{"formula": "Sc5InN6", "sg": "C2/m", "xc": "GGA-PBEsol", "calculated band gap [eV]": 0.61}